Computed values

hexagonal Sr₆GaN₅ (P6₃/mcm) | PBEsol+D3 | electron effective mass 0.31 m_e
SnPtS4 (C2/m), +3% biaxial strain in the (001) plane, other dimensions held | optB88-vdW | electron effective mass 0.46 m_e
hexagonal ordered Ge₀.₅Si₀.₅O₂ (P6̄m2) | LAK | electron effective mass 0.54 m_e
Pb3Ge5S3Se5, sheet, on the lattice of Sn3Ge5S3Se5 | DFT (PBE) | electron effective mass 0.59 m_e
rhombohedral ordered AlP₀.₂As₀.₈ (R3m), +0.5% biaxial strain in the (0001) plane | revTPSS | electron effective mass 0.31 m_e
cubic ordered SrHf₀.₅Zr₀.₅O₃ (Fm3̄m) | DFT (PBE) | electron effective mass 0.50 m_e
trigonal ordered MgSe₀.₇₅Te₀.₂₅ (P3m1) | r2SCAN meta-GGA | electron effective mass 0.22 m_e
AgP₂BiSe₆, nanosheet, -1.5% biaxial strain in its plane | DFT (PBE) | electron effective mass 0.20 m_e
AlB3N4 (Imm2) | PBE+D3(BJ) | electron effective mass 0.66 m_e
Ca2AgInO4 (P4/mmm) | PW91 | electron effective mass 0.35 m_e
trigonal Sr₃MgNb₂O₉ (P3̄m1), +1% uniaxial strain along [11-20] | WC | electron effective mass 0.67 m_e
trigonal Ga₅AlAs₆ (P3m1), -0.8% uniaxial strain along [1-100] | PBE+D3(BJ) (remark: doubtful: the gap is so narrow that the bands may be inverted) | electron effective mass 0.02 m_e
cubic Pb₂SnTiO₆ (Fm3̄m) | DFT (PBE) | electron effective mass 0.31 m_e
monoclinic InGaO₃ (Cm), +1.6% uniaxial strain along [001], other dimensions held | r2SCAN meta-GGA | electron effective mass 0.21 m_e
orthorhombic YScAlN₃ (Imm2) | DFT (PBE) (remark: doubtful) | electron effective mass 0.30 m_e
hexagonal CsBa₂PI₂ (P6̄m2), +1.12% shear strain between [0001] and [11-20] | PBE+D3 | electron effective mass 0.32 m_e
ZrSnC2 (P-4m2) | WC | electron effective mass 0.31 m_e
rhombohedral InGaZnO₄ (R3m), -0.75% biaxial strain in the (0001) plane | PBE+D3(BJ) | electron effective mass 0.18 m_e [lab value: unstrained InGaZnO4 (amorphous): electron mass 0.34 m_e]
monoclinic TiSiO₄ (P2) | DFT (PBEsol) (remark: doubtful) | electron effective mass 5.41 m_e
tetragonal CO₂ (I4̄m2) | DFT (PBE) | electron effective mass 1.40 m_e
Li2GeMoO6 (R-3), at 8 GPa | DFT (PBEsol) (remark: doubtful) | electron effective mass 1.47 m_e
rhombohedral ordered Mg₀.₅Zn₀.₅O (R3̄m), -1.2% uniaxial strain along [0001] | DFT (PBE) | electron effective mass 0.26 m_e
tetragonal ordered Hf₀.₂₅Zr₀.₅Ti₀.₂₅S₂ (P4̄2m) | DFT (PBEsol) (remark: doubtful) | electron effective mass 0.68 m_e
TlAlF4 (I4/mcm) | PW91 | electron effective mass 0.54 m_e
monoclinic MgSiO₃ (Cm), at 5 GPa | r2SCAN meta-GGA | electron effective mass 0.41 m_e
trigonal HgZn₅S₆ (P3m1) | LDA (VWN) | electron effective mass 0.12 m_e
Pb3CdTe4 (R-3m) | WC | electron effective mass 0.13 m_e
cubic Ba₂AlTaO₆ (Fm3̄m) | WC (remark: doubtful) | electron effective mass 0.90 m_e
B3AlP3As (P3m1) | rSCAN (remark: doubtful: the gap is so narrow that the bands may be inverted) | electron effective mass 0.40 m_e
Si2GeO6 (C222) | PBEsol+D3 | electron effective mass 1.68 m_e
hexagonal Al₃PAs₂ (P6₃mc) | DFT (PBEsol) | electron effective mass 0.38 m_e
trigonal ordered Mg₀.₂₅Zn₀.₇₅O (P3m1) | DFT (PBE) | electron effective mass 0.21 m_e